NHNH(a) → NHN(a) + H(a) on the Ir(100) facet / r²SCAN+rVV10//rev-vdW-DF2 (remark: not checked against measurements) / reaction energy with each species adsorbed separately 0.09 eV
α-cristobalite SiO2(101) terminated by 4.9 non-geminal single silanol groups per nm², reaction O-H* + Mn(iPr-amd)2 → O-Mn(iPr-amd)* + HiPr-amd (first ligand exchange; iPr-amd = N,N'-diisopropylacetamidinato), cell cross-section 1.63 nm² parallel to the surface / RPBE//r²SCAN+rVV10 (remark: not checked against measurements; a second program differs on some of this step's energies) / net reaction energy including product desorption, from separated reactants to separated products 0.07 eV / reaction energy to the adsorbed product state, referenced to the separated reactants, before desorption 0.79 eV / product desorption energy -0.72 eV
the reaction CH3OH* → CH2OH* + H* on Mo(110) precovered with 4.5 N(CH3)2 per nm², 1.12 nm² cell / r²SCAN+rVV10//rev-vdW-DF2 (remark: not checked against measurements; the layer rearranges into a higher form than its reference, and a lower one may exist) / reaction energy with each species adsorbed separately -0.60 eV
SiH3Cl* → SiH2Cl* + H* on CoSi(100) (Co/Si-terminated) with 1.3 nm⁻² of preadsorbed N,N'-diisopropylacetamidinate, 1.56 nm² cell, iPr-amd: N,N'-diisopropylacetamidinate / rev-vdW-DF2 (remark: not checked against measurements; it may split as it lands) / reaction energy with each species adsorbed separately -0.29 eV
Ge(100)-(2×1):Br with one Br per dimer atom, etch step (*Ge)2GeBr2 + H2O(g) → (*Ge)GeBr2(OH) + *GeH (H2O breaking the Ge-Ge back bond; once the site has reacted with 1 Br2), computational cell spanning 1.28 nm² in the surface plane / HSE06-D3(BJ)//r²SCAN+rVV10 (remark: not checked against measurements; includes the strain of a crowded layer; one ligand starts as a bridge to another atom; other bonds change too) / reaction energy from separated reactants to product -0.33 eV
CH2CHCH(CH2)O(a) → CH2CHCHCH2(a) + O(a) on the Rh(100) facet / optB88-vdW//rev-vdW-DF2 (remark: not checked against measurements) / reaction energy with each species adsorbed separately -0.76 eV
adsorbed CH3CH2CH2CH2 → adsorbed CH3CH2CH2CH + adsorbed H on η2-CuAl(001) with Al/Cu termination, lattice axes labelled so that b < c < a / optB88-vdW//rev-vdW-DF2 (remark: not checked against measurements) / reaction energy with each species adsorbed separately 0.44 eV
reaction H2* → 2 H* on Al-terminated RuAl(100) precovered with 7.4 CH3 per nm², 1.07 nm² of surface per periodic cell / RPBE//rev-vdW-DF2 (remark: not checked against measurements; a stray imaginary mode, so a lower structure may lie near) / reaction energy with each species adsorbed separately -0.42 eV
glassy InGaZnO4, reaction Zn-O + HCl → Zn-Cl + H-O of one molecule with one Zn-O bond, a single bond of length 1.92 Å selected for low TS energy, target Zn bound to 4 O, departing O bound to 2 Ga plus 1 Zn at 122° and 123° from the bond / rev-vdW-DF2 on r²SCAN+rVV10 geometries (remark: the same calculation in r2SCAN+rVV10 missed its lab check on reaction energies; a learned potential made the glass; other bonds change too; the search is unsure in glasses with a metal; the molecule falls apart with no barrier; the attacked bond doesn't fully break; the energy may include a settling of the glass) / ΔE_rxn (vs. free molecule + empty glass, negative = favourable) -0.14 eV
otherwise Cl-covered Si(001)-2×1, reaction InCl3(g) → InCl2* + Cl* (dissociative adsorption) at the two atoms of one dimer (bare Si and bare Si), 2.36 nm² cell / r²SCAN+rVV10 (remark: not checked against measurements) / reaction energy relative to the separated reactants -2.92 eV
the reaction PtO(acac)* → PtO* + acac* on Pt(111), acac: acetylacetonate / RPBE//rev-vdW-DF2 (remark: this method puts whole depositions too far uphill) / reaction energy with each species adsorbed separately 0.27 eV
Ta(110) with 0.8 Cl/nm² on the terrace, etch step *TaO + *Cl → TaOCl(g) (the Ta is an adatom, and takes Cl from the terrace), simulation cell with a 1.23 nm² cross-section parallel to the surface / rev-vdW-DF2//r²SCAN+rVV10 (remark: not checked against measurements; its electronic state is in doubt; the open-shell product is less sure) / E_rxn to the isolated products 5.86 eV / E_des of the gaseous product 5.84 eV
reaction Ni(Me-amd)* → Ni(CH3NC(CH3)NCH2)* + H* on Ni/Si-terminated NiSi(010) (axes b < a < c), Me-amd: N,N'-dimethylacetamidinate / optB88-vdW//rev-vdW-DF2 (remark: this method puts whole depositions too far uphill) / reaction energy with each species adsorbed separately -0.54 eV
amorphous Si3N4 with 4.3 F and 4.3 NH per nm², etch step (*N)2SiF2 + F2(g) → (*N)SiF3 + *NF (F2 breaking the Si-N back bond; once the site has reacted with 1 HF), at the Si that starts bonded to F at 1.58, F at 1.58, N at 1.72 and N at 1.74 Å, whose 1.74 Å bond breaks, 1.16 nm² cell / HSE06-D3(BJ)//r²SCAN+rVV10 (remark: not checked against measurements; its edge-sharing tetrahedra may be unusually reactive; one patch of a glass that a learned potential made; one site of one small amorphous model; the surface is metastable, as it has a lower form) / reaction energy from separated reactants to product -3.57 eV
H transfer from adsorbed C2H2 to the Si/Ti-terminated C54-TiSi2(131) surface (unit cell with a < b < c) to give CHC* and H* / r²SCAN+rVV10//rev-vdW-DF2 (remark: not checked against measurements) / reaction energy with each species adsorbed separately 0.66 eV
the reaction H2* + F* → HF* + H* on Si-terminated Mo5Si3(110) / RPBE//rev-vdW-DF2 (remark: not checked against measurements) / reaction energy with each species adsorbed separately 0.44 eV
Ru(0001) surface step N2H4(a) → NH2NH(a) + H(a) (1.9 MeCp/nm² preadsorbed), 1.59 nm² of surface per periodic cell / r²SCAN+rVV10//rev-vdW-DF2 (remark: not checked against measurements) / reaction energy with each species adsorbed separately -1.12 eV
SiH3SiHSiH2* fragmentation step giving SiH3SiH* + SiH2* on a CoSi2(110) slab with an Co/Si mixed termination / RPBE//rev-vdW-DF2 (remark: not checked against measurements) / reaction energy with each species adsorbed separately -0.56 eV
(100) face of β-ZrF4, ligand transfer F* + Al(CH3)3 → CH3* + AlF(CH3)2, which hands CH3 to a top Zr atom (originally bonded to 6 F; already with 1 CH3 in place of as many F), simulation cell with a 1.54 nm² cross-section parallel to the surface / r²SCAN+rVV10 (remark: not checked against measurements; the product has a lower form) / reaction energy from the most stable bound state found to the separated products 2.20 eV
the reaction SiHI3* → SiI3* + H* on Mo/Si-terminated tetragonal MoSi2(110) / rev-vdW-DF2 (remark: not checked against measurements) / reaction energy with each species adsorbed separately -0.11 eV
amorphous GeS2, reaction Ge-S + NH3 → Ge-NH2 + H-S of one molecule with one Ge-S bond, at one 2.22 Å bond picked as typical, with the attacked Ge bonded to 4 S, and the leaving S to 2 Ge at an angle of 100° to the bond / PBE0-D3(BJ) on r²SCAN+rVV10 geometries (remark: the same calculation in r2SCAN+rVV10 missed its lab check on reaction energies; a learned potential made the glass; other bonds change too) / ΔE_rxn (vs. free molecule + empty glass, negative = favourable) 0.79 eV
Si0.5Ge0.5(100)-(2×1) slab with every dimer atom bonded to a single Cl, etch step (*Ge)SiCl3 + Cl(g) → *Ge• + SiCl4(g) (Cl• breaking the last Si-Ge back bond, from the Si side; once the site has reacted with 2 Cl2), at a site where one Si atom starts bonded to Cl at 2.07, Cl at 2.07, Cl at 2.09, Cl at 2.68, Ge at 2.55 Å, 1.22 nm² cell / rev-vdW-DF2//r²SCAN+rVV10 (remark: not checked against measurements; includes the strain of a crowded layer; one random arrangement of the alloy; other bonds change too; without the halogen atom's spin-orbit coupling) / reaction energy ΔE = E(separated products) − E(separated reactants) -4.22 eV / reaction energy to the adsorbed products, referenced to the separated reactants, excluding desorption -4.52 eV
bond cleavage in CH2OH* yielding HCHO* + H* on ε-TaN(10-11) terminated by N atoms / rev-vdW-DF2 (remark: not checked against measurements) / reaction energy with each species adsorbed separately -1.82 eV
the reaction AlH2F* → AlHF* + H* on Al-terminated Ni2Al3(10-11) / rev-vdW-DF2 (remark: this method puts whole depositions too far uphill) / reaction energy with each species adsorbed separately 0.09 eV
the reaction AlHF* → AlH* + F* on Al-terminated NiAl(100) / optB88-vdW//rev-vdW-DF2 (remark: this method puts whole depositions too far uphill) / reaction energy with each species adsorbed separately -0.34 eV
reaction Sc(N(CH3)2)* → Sc(CH3NCH2)* + H* on Sc/Si-terminated ScSi(010) (axes c < a < b) / optB88-vdW//rev-vdW-DF2 (remark: this method puts whole depositions too far uphill) / reaction energy with each species adsorbed separately -0.48 eV
elementary reaction cyclo[C(CH3)(SiH)CHCHCHCH]_ads → cyclo[C(CH3)(Si)CHCHCHCH]_ads + H_ads over Si-terminated ZrSi2(021) (axis setting c < a < b) / optB88-vdW//rev-vdW-DF2 (remark: not checked against measurements) / reaction energy with each species adsorbed separately -0.55 eV
amorphous GeSe2, reaction Se-Se + H2S → Se-SH + H-Se of one molecule with one Se-Se bond, mean over 3 typical bonds / r²SCAN on r²SCAN+rVV10 geometries (remark: the same calculation in r2SCAN+rVV10 missed its lab check on reaction energies; a learned potential made the glass; many such bonds gave no path) / ΔE_rxn (vs. free molecule + empty glass, negative = favourable) 0.54 eV
reaction Si2H6* → SiH3SiH2* + H* on Si-terminated MnP-type RhSi(011) (axes b < a < c) precovered with 4.4 PF3 per nm², 1.58 nm² of surface per periodic cell / RPBE//rev-vdW-DF2 (remark: not checked against measurements; an adsorbed state may be short-lived) / reaction energy with each species adsorbed separately 0.51 eV
the reaction AlH(CH3)* → AlH* + CH3* on Al/Cu-terminated θ-CuAl2(101) / RPBE//rev-vdW-DF2 (remark: this method puts whole depositions too far uphill) / reaction energy with each species adsorbed separately 0.25 eV
AlN(10-10), with one OH on each top Al and one H on each top N, etch step *NH + HCl(g) → Cl (held as an anion, near the surface but with no covalent bond to it) + *NH-H (HCl splitting its H-Cl bond), 0.93 nm² cell / HSE06-D3(BJ)//r²SCAN+rVV10 (remark: not checked against measurements; other bonds change too; the surface is metastable, as it has a lower form) / reaction energy from separated reactants to product -0.83 eV
amorphous SiOₓ with x = 1.75 (modelled as Si40O70), reaction Si-O + H2 → Si-H + H-O of one molecule with one Si-O bond, at one 1.63 Å bond picked for a low product, with the attacked Si bonded to 4 O, and the leaving O to 2 Si at an angle of 139° to the bond / PBE0-D3(BJ) on r²SCAN+rVV10 geometries (remark: the same calculation in r2SCAN+rVV10 missed its lab check on reaction energies; the glass is a bond-switching model) / ΔE_rxn (vs. free molecule + empty glass, negative = favourable) 0.30 eV